DFT results

spinel Y2CdSe4 in Fd-3m, #227
functional: the study of doping limits (r²SCAN+rVV10, against HSE06's band edges)
E_pin(p-type) − E_VBM: 0.23 eV
depth of the n-type pinning level below the bottom of the conduction band: -0.81 eV

Cs2SnCl4 in Aea2, #41
functional: the study of doping limits (r²SCAN+rVV10, against HSE06's band edges)
E_pin(p-type) − E_VBM: 0.76 eV
depth of the n-type pinning level below the bottom of the conduction band: 1.34 eV
larger of the n-type and p-type doping limits: 1.34 eV

Li3La2P3 in R-3m, #166
functional: the study of doping limits (r²SCAN, against HSE06's band edges)
E_pin(p-type) − E_VBM: -0.54 eV
depth of the n-type pinning level below the bottom of the conduction band: -1.10 eV

Ca3AlN3 in Pnma, #62
functional: the study of doping limits (r²SCAN, against HSE06's band edges)
E_pin(p-type) − E_VBM: 0.54 eV
depth of the n-type pinning level below the bottom of the conduction band: 0.80 eV

Sr2Mg2CuP3 in P6_3/mmc, #194
functional: the study of doping limits (r²SCAN+rVV10, against HSE06's band edges)
E_pin(p-type) − E_VBM: -0.79 eV
depth of the n-type pinning level below the bottom of the conduction band: 0.38 eV

BaSr2S3 in I4/mmm
functional: the study of doping limits (r²SCAN, against HSE06's band edges)
E_pin(p-type) − E_VBM: -0.19 eV
depth of the n-type pinning level below the bottom of the conduction band: -1.38 eV

Mg2Au3PaO6 in P6322
functional: the study of doping limits (r²SCAN, against HSE06's band edges)
E_pin(p-type) − E_VBM: -1.17 eV
depth of the n-type pinning level below the bottom of the conduction band: 1.97 eV